At the PET-MAD-S 1.6 (machine-learned potential) level, HfVN₂ [P-6, No. 174] (remark: without LO-TO splitting) shows a top optical phonon of 720 cm⁻¹.